Calculations on a C atom (bonded to 2 H and 2 C; one of 2 alike) of intact adsorbed BuNH2 on dried amorphous SiO2, with strained, exposed Si and 1.4 free OH per nm² (coverage 0.69 per nm²) with PBEsol ΔSCF on r2SCAN+rVV10 geometries (remark: its lab check passed, but had no case like this; one small patch, and a learned potential made the glass; the surface is metastable, as it has a lower form) yield an EB(C 1s) (adsorbate-free surface E_vac = 0, calibrated to one experimental line) of 290.85 eV.